First-principles data

## InGa2B2As5 (space group Cm, no. 8), neutral As vacancy (V_As) (site 1 of 5), supercell of 30 atoms
PBEsol results
remark: doubtful: it relaxed to a cell whose proportions differ from the given one's by over 8%
total magnetic moment per cell: 0.874 μ_B
maximum site-projected spin moment: 0.282 μ_B

## Zn6S5Se (space group C2, no. 5), (100) facet, thickness t = 5.7 Å
r2SCAN+SOC results
remark: doubtful: it includes the strain energy of another functional's geometry
surface energy σ: 0.58 J/m²

## cesium bismuth bromide (space group P-3m1, no. 164), S replacing Br (S_Br) (next to 2 Bi), 1/18 substitution
PBEsol results
total magnetic moment per cell: 1.001 μ_B
maximum site-projected spin moment: 0.163 μ_B

## Nb2Mo3S7Se3 (space group Cm, no. 8), 2D slab, 2 layers thick
optB88-vdW results
remark: doubtful
E_vac − E_F: 6.08 eV

## CaSc4Ga5 (space group P4/mmm, no. 123), (101) facet, thickness t = 9.9 Å
r2SCAN+D3(BJ)-ATM+SOC results
surface energy σ: 1.54 J/m²

## MoRuIr6Co4 (space group P-1, no. 2)
PBEsol results
B_0: 314 GPa

## W2TiMoTe8 (space group Pmm2, no. 25), neutral interstitial Te (Te_i), supercell of 24 atoms
rev-vdW-DF2 results
density of states N(E) averaged over approximately E_F ± 0.4 eV: 0.275 states/eV per atom

## CaFePN (space group P4/nmm, no. 129), Na replacing Ca (Na_Ca), 1/8 substitution
PBEsol+DMFT results
largest local d moment surviving at long times in the paramagnet: 0.160 μ_B
largest equal-time local magnetic moment of any d shell: 1.626 μ_B